Computed values

compound & symmetry & functional & result \\
\hline
Ba2Bi3 & Immm & r2SCAN+rVV10 & rms displacement along one axis at 298 K (Ba) 0.133 Å; rms displacement along one axis at 298 K (Bi) 0.145 Å \\
Ag$_6$V$_2$O$_5$(AsO$_4$)$_2$ & C2/c & r2SCAN & rms displacement along one axis at 298 K (Ag) 0.163 Å; rms displacement along one axis at 298 K (V) 0.103 Å; rms displacement along one axis at 298 K (As) 0.100 Å; rms displacement along one axis at 298 K (O) 0.128 Å \\
Gd$_2$Si$_2$O$_7$ & C2/m & r2SCAN & rms displacement along one axis at 298 K (Gd) 0.074 Å; rms displacement along one axis at 298 K (Si) 0.069 Å; rms displacement along one axis at 298 K (O) 0.097 Å \\
Mn5B6 & Cmmm & r2SCAN & rms displacement along one axis at 298 K (Mn) 0.052 Å; rms displacement along one axis at 298 K (B) 0.061 Å \\
HfBeSi & P6$_3$/mmc & r2SCAN & rms displacement along one axis at 298 K (Hf) 0.056 Å; rms displacement along one axis at 298 K (Be) 0.075 Å; rms displacement along one axis at 298 K (Si) 0.060 Å \\
LiNbO3-type MnSnO$_3$ & - & r2SCAN+U & rms displacement along one axis at 298 K (Mn) 0.077 Å; rms displacement along one axis at 298 K (Sn) 0.056 Å; rms displacement along one axis at 298 K (O) 0.077 Å \\
mawbyite (PbFe$_2$(AsO$_4$)$_2$(OH)$_2$) & - & r2SCAN+U & rms displacement along one axis at 298 K (Pb) 0.112 Å; rms displacement along one axis at 298 K (Fe) 0.082 Å; rms displacement along one axis at 298 K (H) 0.156 Å; rms displacement along one axis at 298 K (As) 0.072 Å; rms displacement along one axis at 298 K (O) 0.099 Å \\
Ba$_2$CaSe$_3$ & P$\bar{3}$m1 & r2SCAN+rVV10 & rms displacement along one axis at 298 K (Ba) 0.098 Å; rms displacement along one axis at 298 K (Ca) 0.105 Å; rms displacement along one axis at 298 K (Se) 0.100 Å \\
Ba$_2$CaO$_3$ & P$\bar{3}$m1 & r2SCAN & rms displacement along one axis at 298 K (Ba) 0.093 Å; rms displacement along one axis at 298 K (Ca) 0.101 Å; rms displacement along one axis at 298 K (O) 0.107 Å \\
NaTiF$_4$ & Pbcn & r2SCAN+U & rms displacement along one axis at 298 K (Na) 0.133 Å; rms displacement along one axis at 298 K (Ti) 0.087 Å; rms displacement along one axis at 298 K (F) 0.124 Å \\
LiMg$_2$ReN$_4$ & Pmn2$_1$ & r2SCAN & rms displacement along one axis at 298 K (Li) 0.114 Å; rms displacement along one axis at 298 K (Mg) 0.082 Å; rms displacement along one axis at 298 K (Re) 0.061 Å; rms displacement along one axis at 298 K (N) 0.082 Å \\
HfPN$_3$ & C2/c & r2SCAN & rms displacement along one axis at 298 K (Hf) 0.060 Å; rms displacement along one axis at 298 K (P) 0.051 Å; rms displacement along one axis at 298 K (N) 0.065 Å \\
LaPd$_2$Al$_3$ & P6/mmm & r2SCAN & rms displacement along one axis at 298 K (La) 0.077 Å; rms displacement along one axis at 298 K (Pd) 0.089 Å; rms displacement along one axis at 298 K (Al) 0.086 Å \\
TbCu(SO₄)(OH)₃ & Pnma & r2SCAN & rms displacement along one axis at 298 K (Tb) 0.074 Å; rms displacement along one axis at 298 K (Cu) 0.097 Å; rms displacement along one axis at 298 K (H) 0.160 Å; rms displacement along one axis at 298 K (S) 0.083 Å; rms displacement along one axis at 298 K (O) 0.118 Å \\
LaSc$_3$(BO$_3$)$_4$ & C2/c & r2SCAN & rms displacement along one axis at 298 K (La) 0.087 Å; rms displacement along one axis at 298 K (Sc) 0.070 Å; rms displacement along one axis at 298 K (B) 0.075 Å; rms displacement along one axis at 298 K (O) 0.093 Å \\
Sr$_2$CoScPO$_3$ & P4/nmm & r2SCAN & rms displacement along one axis at 298 K (Sr) 0.087 Å; rms displacement along one axis at 298 K (Co) 0.074 Å; rms displacement along one axis at 298 K (Sc) 0.068 Å; rms displacement along one axis at 298 K (P) 0.076 Å; rms displacement along one axis at 298 K (O) 0.113 Å \\
CsBO$_2$ & R$\bar{3}$c & r2SCAN & rms displacement along one axis at 298 K (Cs) 0.165 Å; rms displacement along one axis at 298 K (B) 0.143 Å; rms displacement along one axis at 298 K (O) 0.164 Å \\
Zn$_4$O$_3$S & I$\bar{4}$2m & r2SCAN & rms displacement along one axis at 298 K (Zn) 0.094 Å; rms displacement along one axis at 298 K (O) 0.087 Å; rms displacement along one axis at 298 K (S) 0.090 Å \\
C$_2$H$_3$N & Cmc2$_1$ & r2SCAN+rVV10 & rms displacement along one axis at 298 K (C) 0.173 Å; rms displacement along one axis at 298 K (H) 0.243 Å; rms displacement along one axis at 298 K (N) 0.201 Å \\
Mo$_5$Ge$_3$ & I4/mcm & r2SCAN & rms displacement along one axis at 298 K (Mo) 0.062 Å; rms displacement along one axis at 298 K (Ge) 0.065 Å \\
WCoP$_2$ & P6$_3$/mmc & r2SCAN & rms displacement along one axis at 298 K (W) 0.050 Å; rms displacement along one axis at 298 K (Co) 0.066 Å; rms displacement along one axis at 298 K (P) 0.061 Å \\
CaAgAsO$_4$ & Cmcm & r2SCAN & rms displacement along one axis at 298 K (Ag) 0.140 Å; rms displacement along one axis at 298 K (Ca) 0.090 Å; rms displacement along one axis at 298 K (As) 0.078 Å; rms displacement along one axis at 298 K (O) 0.110 Å \\
LaRu2Al2B & P4/mmm & r2SCAN & rms displacement along one axis at 298 K (La) 0.075 Å; rms displacement along one axis at 298 K (Ru) 0.059 Å; rms displacement along one axis at 298 K (Al) 0.072 Å; rms displacement along one axis at 298 K (B) 0.074 Å \\
NiO$_2$ & P6$_3$mc & r2SCAN+U+rVV10 & rms displacement along one axis at 298 K (Ni) 0.075 Å; rms displacement along one axis at 298 K (O) 0.084 Å \\